Computed values

Co migration along the fcc Cu Σ11 (332)[1-10] symmetric tilt GB / PBEsol (remark: the same calculation in r2SCAN missed its lab check) / substitutional Co energy relative to the most stable Co site there: 0.00 eV / energy difference between the substitutional Co–vacancy pair on Cu sites and the most stable state of Co there: 0.67 eV / Co interstitial(cy) energy relative to the Co ground-state configuration there: 0.94 eV
Co diffusion in bulk Rh / PBEsol (remark: the same calculation in r2SCAN missed its lab check) / substitutional Co energy relative to the most stable Co site there: 0.00 eV / energy difference between the substitutional Co–vacancy pair on Rh sites and the most stable state of Co there: 2.05 eV